First-principles data

With r²SCAN+rVV10, we obtain for Mn2PoTe (P-6m2) a largest altermagnetic splitting of 1.15 eV, a mean altermagnetic splitting of 0.262 eV and a lead of the best altermagnetic order over the best other of 35.8 meV per magnetic atom.
With HSEsol, we obtain for MgCd2TeO6 (R3) a calculated band gap of 3.40 eV.
Calculations on TlTeOF5 (Cm) with r²SCAN+rVV10 yield a density of 5.71 g/cm³, an energy above competing phases of 18 meV/atom and a cohesive energy of 3.49 eV/atom.
With r2SCAN, we obtain for RhGe3P3 (Cm) a volume of 17.9 Å³ per atom.